Simulation summary

Calculations on the recoil ejection of F from the surface of restructured form of amorphous HfO₂ with F (F bonded to 2 Hf atoms of the slab and 1.66 Å lower than the highest atom, initial velocity along the outward normal, 1.19 nm² supercell, T = 0 K) with r2SCAN molecular dynamics (remark: not checked against measurements; the fragment may still share charge with the slab where its flight was stopped; a learned potential made the glass; from the kinematics of one elastic head-on hit from behind, so not a sputtering threshold) yield a min. He ion impact energy for threshold recoil of 17.1 eV, a min. Ne ion impact energy for threshold recoil of 9.87 eV, a min. Ar ion impact energy for threshold recoil of 11.3 eV, a min. Kr ion impact energy for threshold recoil of 16.4 eV, a min. Xe ion impact energy for threshold recoil of 22.3 eV and a min. e-beam energy for threshold recoil of 79.2 keV.